Computed values

With SevenNet-l3i5 (machine-learned potential), we obtain for the (112̄0) surface of hexagonal MnNiAl (#194) (6.2 Å thick) a γ_surf of 1.8 J/m².